{"formula": "monoclinic ordered Sr0.5Ca0.5Ru2Ga5", "sg": "C2/m", "xc": "r2SCAN+D3(BJ)-ATM", "remark": "doubtful: the cell and its end members may not have kept one structure", "energy of mixing from SrRu2Ga5 and CaRu2Ga5 in the Immm structure [meV/atom]": -6.158}